orthorhombic GeSiTaZr (space group Pmmm, #47) by PET-OMAD-S (machine-learned potential) → mixing energy relative to Zr2SiGe and Ta2SiGe in the Pmmm structure 17.97 meV atom⁻¹